Computed values

* MoAl5 in R32: WC density of states within about 0.2 eV of the Fermi level 0.271 states/eV per atom
* SnMg₂F₆ in P-62m, no. 189, +1% [0001] uniaxial strain, lateral dimensions fixed: DFT (PBEsol) energy relative to the unstrained cell 0.132 meV/atom, uniaxial stress, positive in tension 1.032 GPa